Computed values

- Au2AgIn2 (#59): WC D(E) averaged from about 0.2 eV below to about 0.2 eV above EF 0.321 states/eV per atom
- Ir8Cu(110) surface (#139), slab thickness = 17.2 Å: PBEsol D(E) averaged from about 0.2 eV below to about 0.2 eV above EF 1.210 states/eV per atom
- ScNbSi(001) surface (#129), slab thickness = 14.6 Å: BLYP D(E) averaged from about 0.2 eV below to about 0.2 eV above EF 0.885 states/eV per atom
- MgAgSn (#216): r2SCAN-L D(E) averaged from about 0.2 eV below to about 0.2 eV above EF 0.365 states/eV per atom, mean carrier speed at the Fermi energy 9.674 10⁵ m/s
- Au5Ag (P-62m), (10-10) surface, 4.3 Å film: HSE06 D(E) averaged from about 0.2 eV below to about 0.2 eV above EF 0.208 states/eV per atom
- Ti3B3N(001) surface (#63), slab thickness = 4.5 Å: HISS D(E) averaged from about 0.2 eV below to about 0.2 eV above EF 0.319 states/eV per atom
- PtAu3 (#166): r²SCAN D(E) averaged from about 0.2 eV below to about 0.2 eV above EF 0.355 states/eV per atom, mean carrier speed at the Fermi energy 9.522 10⁵ m/s
- Hf2IrPd (C2/m): HSE06 D(E) averaged from about 0.2 eV below to about 0.2 eV above EF 0.525 states/eV per atom
- HfPd2Si2(100) surface (#139), slab thickness = 7.8 Å: r²SCAN D(E) averaged from about 0.2 eV below to about 0.2 eV above EF 0.577 states/eV per atom
- LaNiCuAl2(100) surface (#129), slab thickness = 8.4 Å: HSE06 D(E) averaged from about 0.2 eV below to about 0.2 eV above EF 0.505 states/eV per atom
- PtTe5(100) surface (#10), slab thickness = 10.2 Å: HSE06 D(E) averaged from about 0.2 eV below to about 0.2 eV above EF 0.472 states/eV per atom
- Hf3RuPd2, (110) film, about 9 Å thick: LDA D(E) averaged from about 0.2 eV below to about 0.2 eV above EF 0.730 states/eV per atom
- V3B3C(001) surface (#63), slab thickness = 7.4 Å: HSEsol D(E) averaged from about 0.2 eV below to about 0.2 eV above EF 0.338 states/eV per atom
- Mg3Ir2Cu(100) surface (#65), slab thickness = 4.3 Å: PBEsol D(E) averaged from about 0.2 eV below to about 0.2 eV above EF 0.570 states/eV per atom
- PdPtGe(11-20) surface (#156), slab thickness = 8.1 Å: LDA (remark: doubtful) D(E) averaged from about 0.2 eV below to about 0.2 eV above EF 0.503 states/eV per atom
- InSn3(11-20) surface (#187), slab thickness = 9.9 Å: MS1 (remark: doubtful: the k-mesh, or the interpolation on it, may be too coarse) D(E) averaged from about 0.2 eV below to about 0.2 eV above EF 0.470 states/eV per atom